compound; symmetry; system; functional; result
B-Nb2O5; C2/c; (100) surface, ending in O over Nb; r2SCAN; perpendicular relaxation of the outermost oxygen atoms away from the slab's central plane 0.04 angstrom
Zr2PS2(0001); R-3m, #166; S-terminated, with Zr beneath; r2SCAN+rVV10; perpendicular relaxation of the outermost sulfur atoms away from the slab's central plane 0.00 angstrom
Co2Al5(0001); P63/mmc, #194; terminated by a half layer of Al, with 3 Al beneath; r2SCAN; perpendicular relaxation of the outermost aluminum atoms away from the slab's central plane -0.07 angstrom
Y6IrO12(11-20); R-3, #148; Y-terminated, with O beneath; r2SCAN; perpendicular relaxation of the outermost yttrium atoms away from the slab's central plane -0.24 angstrom
In2Se3(010); Cc, #9; InSe2-terminated, with Se beneath; r2SCAN+rVV10; perpendicular relaxation of the outermost indium atoms away from the slab's central plane -0.41 angstrom
MnCoP; Pnma; (001) surface, ending in Mn over P; r2SCAN; perpendicular relaxation of the outermost manganese atoms away from the slab's central plane 0.02 angstrom
alpha-PtBi2(010); -; Bi-terminated, with Pt beneath; r2SCAN+rVV10; perpendicular relaxation of the outermost bismuth atoms away from the slab's central plane -0.19 angstrom
SrPtAuSn2(001); P4/nmm, #129; terminated by a half layer of Au, with Sn beneath; r2SCAN; perpendicular relaxation of the outermost gold atoms away from the slab's central plane -0.58 angstrom
Ca3Cu2Zn2P4(01-13); P-3m1, #164; Zn-terminated, with P beneath; r2SCAN; perpendicular relaxation of the outermost zinc atoms away from the slab's central plane -0.45 angstrom
TaSi(101); Immm, #71; Ta-terminated, with 2 Si beneath; r2SCAN; perpendicular relaxation of the outermost tantalum atoms away from the slab's central plane -0.34 angstrom
Ca2MgWO6; P21/c; (10-1) surface, ending in O over O; r2SCAN; perpendicular relaxation of the outermost oxygen atoms away from the slab's central plane -0.05 angstrom
Zr5TaN6; C2/m; (10-1) surface, ending in Zr5TaN6 over Zr5TaN6; r2SCAN; "perpendicular relaxation of the outermost nitrogen atoms away from the slab's central plane 0.09 angstrom; perpendicular relaxation of the outermost zirconium atoms away from the slab's central plane -0.11 angstrom; perpendicular relaxation of the outermost tantalum atoms away from the slab's central plane -0.23 angstrom"
Ba4O3(01-15); R-3m, #166; Ba-terminated, with O beneath; r2SCAN+rVV10; perpendicular relaxation of the outermost barium atoms away from the slab's central plane 0.37 angstrom
La2O2(CN2); P-3m1, #164; (0001)-oriented surface, O-terminated, with La beneath; r2SCAN; perpendicular relaxation of the outermost oxygen atoms away from the slab's central plane -0.03 angstrom
ordered Sr3BiAs0.5P0.5(010); P21/c, #14; terminated by 2 Sr, with Bi beneath; r2SCAN+rVV10; perpendicular relaxation of the outermost strontium atoms away from the slab's central plane -0.50 angstrom
chalcopyrite AgGaSe2(110); -; Se-terminated, with AgGa beneath; r2SCAN; perpendicular relaxation of the outermost selenium atoms away from the slab's central plane 0.41 angstrom